DD-PBE0 on HSE06 geometries run on zinc-blende gallium arsenide (F-43m), As_Ga, charge +1, spin 1/2, about Td symmetry, nucleus: As with 4 Ga at 2.45 to 2.46 Å, 3.94 Å from the atom with the most spin, mean of 12 alike finished: quadrupole coupling eQVzz/h of ⁷⁵As = 9.37 MHz, net spin on the atom (in its Voronoi cell) = 0.010 electrons